Simulation summary

(110)-oriented HfZrC₂ surface (#123) by r²SCAN => surface energy σ 1.78 J m⁻²